Calculated properties

PBEsol predicts that tetragonal MgGeSi$_{2}$N$_{4}$ (#82) has a unit-cell parameter a of 4.828 Å, a unit-cell parameter c of 7.810 Å, a mass density of 3.815 g/cc and an average nearest-neighbor distance ⟨d$_{NN}$⟩ of 1.869 Å.
PBE gives VNb2TaS8 (Cmmm) (remark: doubtful) a maximum site-projected spin moment of 1.306 Bohr magnetons.
r2SCAN+rVV10 gives orthorhombic Ta$_{6}$HfC$_{7}$ (#71) a volume per atom of 11.2 Å3/atom.
GLLB-SC predicts that orthorhombic HfGeSi$_{2}$O$_{8}$ (#44) (+2% biaxial strain parallel to (001), zero out-of-plane strain) has a hole conductivity effective mass (directional harmonic mean) of 1.918 mₑ.
SCAN predicts that Cd2Zn3S4Se (R3m) has a hole conductivity effective mass (directional harmonic mean) of 0.426 mₑ.
rev-vdW-DF2 predicts that rhombohedral BiSbTe$_{3}$ (#160) (pressure: 2 GPa) (remark: doubtful: the k-mesh, or the interpolation on it, may be too coarse) has a DOS within ~0.2 eV of E$_{F}$ of 0.462 states/eV per atom.
PBEsol gives BN (P-6m2) a formation energy from the elements of 1.12 eV atom⁻¹. Measurements on BN (hexagonal, P63/mmc) find a formation enthalpy of -59.97 kcal/mol (298 K, fluorine combustion calorimetry).
LDA predicts that rhombohedral TiVO$_{3}$ (#161) (remark: not the ground state) has a volume per atom of 9.5 Å3/atom.